Cs₂PbI₄ (Fd-3m) was studied in PBE, where its ρ equals 3.69 g/cc, its energy relative to competing phases equals 76 meV atom⁻¹ and its cohesive energy per atom equals 2.51 eV atom⁻¹.
K₂OsO₂Cl₄ (I4/mmm) was studied in r²SCAN+rVV10, where its ρ equals 3.63 g/cc, its energy relative to competing phases equals 10 meV atom⁻¹ and its cohesive energy per atom equals 3.90 eV atom⁻¹. Measurements on it find a density of 3.42 g/cm³.
ErPtAs (P6₃mc) was studied in PBE, where its ρ equals 12.08 g/cc, its energy relative to competing phases equals 15 meV atom⁻¹ and its D(E_F) equals 0.22 per eV per atom.
Within PBE, Zr3W2Ir3 (P63/mcm) is found to have a ρ of 13.96 g/cc, an energy relative to competing phases of 116 meV atom⁻¹, a cohesive energy per atom of 7.72 eV atom⁻¹ and a D(E_F) of 0.65 per eV per atom.
SrN2 (I4/mmm) was studied in PBE, where its ρ equals 4.13 g/cc, its energy relative to competing phases equals 9 meV atom⁻¹, its cohesive energy per atom equals 4.53 eV atom⁻¹ and its D(E_F) equals 0.51 per eV per atom.
Within r²SCAN+rVV10, NaVWO6 (Cm) is found to have a ρ of 5.18 g/cc, an energy relative to competing phases of 8 meV atom⁻¹ and a cohesive energy per atom of 5.94 eV atom⁻¹.
Within PBE, Li3Ca2Mg (P63/mmc) is found to have a ρ of 1.26 g/cc, an energy relative to competing phases of -7 meV atom⁻¹, a cohesive energy per atom of 1.74 eV atom⁻¹ and a D(E_F) of 0.83 per eV per atom.
Within r²SCAN+rVV10, FeSb2 (Pnnm) (no spin) is found to have a ρ of 8.46 g/cc and a cohesive energy per atom of 3.40 eV atom⁻¹. In experiments on FeSb2 (marcasite, Pnnm), the density is 8.27 g/cm³ (from X-ray cell).